First-principles data

compound	case	theory	remark	stable charge across the gap of Al0.25Ga0.75N [e]
a Ga dangling bond (backed by three N) with added F near the interface of Al2O3 on Al0.25Ga0.75N(0001)	0.8 Å into the Al0.25Ga0.75N from interface 1, the Ga face, (0001), of Al0.25Ga0.75N against Al2O3	HSE06 hybrid DFT	one site in one model; shallow levels aren't counted; a lower structure may be missing; the passivant also bonds to other atoms	0.00